Computed values

* Ge2Te3 (space group P-1): r2SCAN meta-GGA volume 37.3 Å³/atom
* Mg2NiZn3 (space group R-3m): r2SCAN meta-GGA volume 14.9 Å³/atom
* Tb2CoOs3 (space group R-3m): r2SCAN meta-GGA volume 17.4 Å³/atom
* Dy2Se3 (space group Pnma): HSE06+D3 volume 23.1 Å³/atom